According to r²SCAN+D4, Hg3SO4 (C2/m, monoclinic) has a density of 7.78 g/cm³ and an energy above competing phases of 42 meV/atom. At the DFT (PBE) level, La3S4 (I-43d) (no spin) shows a density of 5.41 g/cm³, a cohesive energy of 5.74 eV/atom and a states at Fermi level of 0.98 per eV per atom. Measurements on La3S4 (I-43d) find a density of 5.44 g/cm³ (x-ray) and a cohesive energy of 971.2 kcal/mol. At the DFT (PBE) level, D022 MoNi3 (I4/mmm) shows a density of 9.48 g/cm³, an energy above competing phases of 27 meV/atom, a cohesive energy of 5.22 eV/atom and a states at Fermi level of 0.83 per eV per atom. According to DFT (r2SCAN), In3Pd (Cmcm, orthorhombic) has a density of 8.18 g/cm³, an energy above competing phases of 50 meV/atom, a cohesive energy of 3.16 eV/atom and a states at Fermi level of 0.38 per eV per atom. According to DFT (r2SCAN), FeCo3P4 (Pmc21) has a density of 6.60 g/cm³, an energy above competing phases of -7 meV/atom, a cohesive energy of 4.55 eV/atom and a states at Fermi level of 0.27 per eV per atom. At the r²SCAN+U level, Co2Nb4O13 (P-1) shows a density of 4.67 g/cm³. According to r²SCAN+U, Fe2CaSrO5 (Cc, monoclinic) has a density of 4.53 g/cm³. According to DFT (r2SCAN), Th3As2 (Pnma, orthorhombic) (nonmagnetic calculation) has a density of 10.03 g/cm³, a cohesive energy of 5.81 eV/atom and a states at Fermi level of 0.644 per eV per atom.